First-principles data

Crystal	Symmetry	experiment	Method	Formation energy [eV atom⁻¹]
rhombohedral RbSnF3	R-3, #148	-	r²SCAN+rVV10	-2.71
orthorhombic SnCl2	Amm2, #38	SnCl2 (Pnma): formation enthalpy -1.17 eV/atom (291 K)	r²SCAN+rVV10	-1.20
tetragonal CsMnTe2	I-4m2, #119	-	r²SCAN	-0.77
orthorhombic Tl2Ra2O5	Pbam, #55	-	r²SCAN	-1.67
orthorhombic Co3FeO4	I222, #23	-	r²SCAN+U	-1.26
hexagonal Zr3B2S2	P-6m2, #187	-	r²SCAN	-1.48
tetragonal Cs2AgHgF6	I4/mmm, #139	-	r²SCAN+rVV10	-2.18
Na3NiF6	P-1	-	r²SCAN+U	-2.59
Cr3O5	C2/c	-	r²SCAN	-2.33
orthorhombic CoVO4	Imma, #74	-	r²SCAN+U	-1.77
Cs3BAs2	C2/c	-	r²SCAN+rVV10	-0.56
Ba2IrH5	I4mm	-	PBE	-0.56